Simulation summary

## MgPtPd2 (P4/mmm, #123), gold substituting for palladium, 1 in 16
r²SCAN+rVV10+SOC results
electronic DOS in a window of about ±0.4 eV centered on the Fermi energy: 0.771 states/eV per atom

## Cu3AgGe2S6 (P1, #1)
PBEsol results
electronic DOS in a window of about ±0.4 eV centered on the Fermi energy: 0.151 states/eV per atom
alloy formation enthalpy from the Imm2 parent compounds Cu2GeS3 and Ag2GeS3: 6.132 meV/atom

## Sc2HfIr2 (P-3m1, #164), neutral hafnium on the iridium site, 45-atom cell
rev-vdW-DF2 results
electronic DOS in a window of about ±0.4 eV centered on the Fermi energy: 0.658 states/eV per atom

## In5NAs3Sb (R3m, #160)
PBEsol+D3(BJ) results
electronic DOS in a window of about ±0.4 eV centered on the Fermi energy: 0.106 states/eV per atom

## Ni4GeSi3 (Cmc2_1, #36), aluminum substituting for silicon (next to 6 Ni and 2 Si), 8.33% Al
PBEsol results
electronic DOS in a window of about ±0.4 eV centered on the Fermi energy: 0.271 states/eV per atom

## Y2Pd3AgAl4 (P-4m2, #115)
rev-vdW-DF2 results
electronic DOS in a window of about ±0.4 eV centered on the Fermi energy: 0.611 states/eV per atom

## La8SiGe5 (I-4, #82)
r²SCAN results
electronic DOS in a window of about ±0.4 eV centered on the Fermi energy: 0.376 states/eV per atom

## La2NiGa10 (I4/mmm, #139), neutral vacant gallium site (site 3 of 4), 26-atom cell
LDA results
electronic DOS in a window of about ±0.4 eV centered on the Fermi energy: 0.324 states/eV per atom

## Sc15BiTe4Se4 (P1, #1)
PBEsol results
electronic DOS in a window of about ±0.4 eV centered on the Fermi energy: 0.947 states/eV per atom

## Sc2S (P6_3mc, #186), neutral vacant scandium site (site 2 of 2), 24-atom cell
vdW-DF3-opt1 results
electronic DOS in a window of about ±0.4 eV centered on the Fermi energy: 0.972 states/eV per atom

## Nb5Se4 (I4/m, #87), silver substituting for niobium (7-fold site), 1 in 15
r²SCAN results
electronic DOS in a window of about ±0.4 eV centered on the Fermi energy: 0.457 states/eV per atom

## AgInGa5 (P4/mmm, #123), palladium substituting for silver, 1 in 8
r²SCAN+SOC results
electronic DOS in a window of about ±0.4 eV centered on the Fermi energy: 0.329 states/eV per atom